Computed values

- a 6-layer stack of BN in Ab Bc Ab Bc Ca Bc stacking, sites lettered from the bottom, anions in capitals: r2SCAN+rVV10 (remark: not checked against measurements) projected weight of the lowest-energy conduction band state on layer 5 from the bottom 47 %, projected weight of the lowest-energy conduction band state on layer 6 from the bottom 7 %